First-principles data

[DFT-r2SCAN] cubic BaSnO3 in Pm-3m, (100) surface, ending in BaO over SnO2, from the bulk band edges: electron affinity = 2.4 eV; vs experiment: BaSnO3 (Pm-3m): electron affinity 3.91 eV
[DFT-HSE06] monoclinic CrCsO7P2 in P21/c, (100)-oriented surface, O-terminated, with O beneath, from the bulk band edges: electron affinity = 3.1 eV
[DFT-HSE06] SiC in P63mc, (10-12) surface, ending in C (out of Si2C) over Si, C (out of SiC), Si, C (out of SiC2), C (out of SiC), half a plane of Si, Si, SiC, Si, 2 C, C (out of SiC), Si2C, Si, Si, C, 2 C, SiC, 2 Si, Si and C, from the bulk band edges: electron affinity = 3.6 eV; vs experiment: SiC (6H, P63mc): electron affinity 3.3 eV
[DFT-r2SCAN] Zn2Ti3O8 in P4332, (210) surface, ending in O (out of TiO) over O, Zn, TiO3, Ti (out of TiO) and 3 O, from the bulk band edges: electron affinity = 4.8 eV
[DFT-HSE06] orthorhombic O12P4Sn in Pbcn, (001)-oriented surface, terminated by O (out of 3 O), with O, O, half a layer of P, P, O, 2 O (out of 3 O) and Sn beneath, from the bulk band edges: electron affinity = 6.7 eV
[DFT-r2SCAN] monoclinic ordered BeSiAs1.5P0.5 in C2, (11-1)-oriented surface, BeAs-terminated, with SiAs beneath, from the bulk band edges: electron affinity = 4.2 eV
[DFT-r2SCAN] tetragonal Cd2OSe in I-42d, (110)-oriented surface, Cd-terminated, with OSe beneath, from the bulk band edges: electron affinity = 5.5 eV
[DFT-HSE06] monoclinic AgBiSe3Sr in P21/m, (10-1)-oriented surface, Sr-terminated, with Se beneath, from the bulk band edges: electron affinity = 2.3 eV